## reaction Ni(Me-amd)2* → Ni(Me-amd)* + Me-amd* on Ni/Si-terminated NiSi(111) precovered with 1.3 Me-amd per nm², 1.54 nm² cell, Me-amd: N,N'-dimethylacetamidinate
rev-vdW-DF2 results
remark: this method missed its lab check on clean surfaces' barriers; the surface itself rearranges
activation energy from the adsorbed reactant: 0.54 eV
transition-state energy referenced to the vapour-phase reactant: -3.68 eV
E_TS(covered) − E_TS(clean), both relative to the gas phase: 0.99 eV

## regular Si-Si bond with added H and NH2 near the interface of nitrided SiO2 on Si(001), in the silicon, 1.2 Å away from interface 1
HSE06 hybrid DFT results
remark: one site in one model; a metastable level; a lower structure may be missing; this method missed its lab check
E_t − E_v (+2/+1), Si: 0.25 eV

## α-cristobalite SiO2(101) with 4.9 Q³ silanols/nm², C atom (in C8H17CoN2; bonded to 2 N and C) of the adsorbed product of the step O-H* + Co(iPr-amd)2 → O-Co(iPr-amd)* + HiPr-amd (iPr-amd = N,N'-diisopropylacetamidinato), adsorption density 0.61 nm⁻²
PBEsol ΔSCF on r2SCAN+rVV10 geometries results
remark: its lab check passed, but had no case like this; the product may have lower forms; less sure, as electrons probably drifted into a level that the hole pulls down
E_B(C 1s) (adsorbate-free surface E_vac = 0, calibrated to one experimental line): 291.91 eV

## bare AlSb(110), reaction Sb(CH3)3(g) → Sb(CH3)2* + CH3* (dissociative adsorption; Sb(CH3)2 goes to the Sb atom and CH3 to the Al atom) at two bonded surface atoms (bare Al and bare Sb), 1.61 nm² slab cell
transition-state theory on HSE06-D3(BJ)//r2SCAN+rVV10 results
remark: r2SCAN+rVV10 missed its lab check on barriers; a higher saddle may lie on the way
log10 of the gas-surface reaction rate in s⁻¹ per free site at a reactant gas pressure of 1 Torr and 400 °C: -1.5
log10 of the gas-surface reaction rate in s⁻¹ per free site at a reactant gas pressure of 1 Torr and 550 °C: -0.9
log10 of the gas-surface reaction rate in s⁻¹ per free site at a reactant gas pressure of 1 Torr and 700 °C: -0.5
log10 k_ads→TS (k in s⁻¹) at 400 °C: 0.3
log10 k_ads→TS (k in s⁻¹) at 550 °C: 2.8
log10 k_ads→TS (k in s⁻¹) at 700 °C: 4.5

## RuSi (Pm-3m), dissolved Y, rich limits set by the pure elements or spontaneous vacancies, ignoring other compounds
r2SCAN meta-GGA results
remark: this method missed its lab check; may not be converged with the cell's size; this route is in doubt
activation energy for Ru-vacancy-mediated diffusion at equilibrium under Ru-rich conditions, referenced to the most stable site: 5.94 eV
activation energy for Ru-vacancy-mediated diffusion at equilibrium under Si-rich conditions, referenced to the most stable site: 5.13 eV

## CH3CH2I* → CH2CH2I* + H* on Ru(0001) at a TMM precoverage of 2.9 nm⁻², 1.02 nm² cell, tmm: trimethylenemethane
rev-vdW-DF2 results
remark: further bonds break past the saddle
stretched C-H bond length in the TS geometry (bond breaking): 1.48 Å
magnitude of the imaginary vibrational wavenumber at the saddle point, slab kept rigid: 1026 cm^-1
transition-state net Bader charge of the adsorbate: -0.16 e
ΔZPE‡ (forward): -0.19 eV

## 4H-SiC (P63mc), Al on Si's site next to C on Si's site, 4H polytype, charge 0, spin 1/2, on the quasi-cubic site of Si and the quasi-cubic site of Si, about C1 symmetry, nucleus: C with 4 Si at 1.88 to 1.90 Å, 2.99 Å from the atom with the most spin
r2SCAN on HSE06 geometries results
Voronoi spin population of the atom: 0.074 electrons

## gaseous La2(OtBu)2(C5H5)4 in the saturated vapor over solid La2(OtBu)2(C5H5)4, molecular crystal, space group P21/c, 2 formula units per primitive cell, hypothetical packing copied from the Er analogue
PBE0-D4//rev-vdW-DF2 results
remark: the same calculation in rev-vdW-DF2 missed its lab check on differences between like compounds; melting and decomposition are ignored; this method overstates metal-organics' vapor pressures, on average over tenfold; a very soft mode may overstate the entropy and pressure
mole fraction x at the 1 Torr vapor-pressure temperature: 0.98